First-principles data

Ge(111):H, neutral Te atom on Ge's site, 1.25 nm² surface cell by r2SCAN+rVV10 (remark: this method missed its lab check; includes a rearrangement of the surface) => segregation energy from layer 8 to layer 2, negative if favorable -0.96 eV, layer-8-to-layer-3 segregation energy, negative if favored -0.86 eV